DFT results

GGA-PBE predicts that CuIrW<sub>2</sub> (Pmm2) (remark: without LO-TO splitting) has a top zone-centre optical mode of 223 1/cm.
PET-MAD-S 1.6 (machine-learned potential) predicts that L10 NiCu (+3% [100] uniaxial strain, lateral dimensions fixed) (remark: without LO-TO splitting) has a top zone-centre optical mode of 273 1/cm.